DFT results

A Br atom (bonded to Si, and to Ir of the surface; one of 3 alike) of intact adsorbed SiBr4 on clean (111) surface of iridium (0.98 nm⁻² coverage) was studied in PBEsol ΔSCF on r2SCAN+rVV10 geometries (remark: not checked against measurements; at best metastable, as a reacted form is lower), where its Br 3d5/2 binding energy shift relative to Br bonded to Si in gas-phase SiBr4 (work function of the adsorbate-free surface added) equals -2.10 eV.